Calculations on an H atom (of a hydroxyl; nearest O at 0.987 and 1.78 Å; its O has In at 2.13 Å (which has 5 O), In at 2.19 Å (6 O)) at interstitial H (charge +1; as a hydroxyl; nearest metals In at 2.6 Å, In at 2.6 Å, In at 2.9 Å, Ga at 3.1 Å and In at 3.1 Å) in low-density amorphous InGaZnO4 (5.24 g/cm³) with LAK on r²SCAN geometries (remark: such values missed their lab check, which had only other elements; a learned potential made the glass) yield a ²H C_Q of 0.225 MHz and an asymmetry parameter η of the electric field gradient tensor of 0.12.